formula, space group, functional, result
Nb2Hf2CN3, P-3m1, OFR2, volume 11.2 Å³/atom
AuRhSr2N, P4/mmm, LDA, formation energy -0.79 eV/atom